Compound	Space group	Functional	Absorption cross section per particle volume (C_abs/V) for a small sphere immersed in water, 400 to 700 nm [μm²/μm³]	Absorption cross section per particle volume (C_abs/V) for a small sphere immersed in water, 700 to 1350 nm [μm²/μm³]
orthorhombic RbAg₄Br₇	Immm	r2SCAN+rVV10	5.8	35
orthorhombic Fe₂Pt₃Cu₂	Cmmm	DFT (r2SCAN)	13	4.3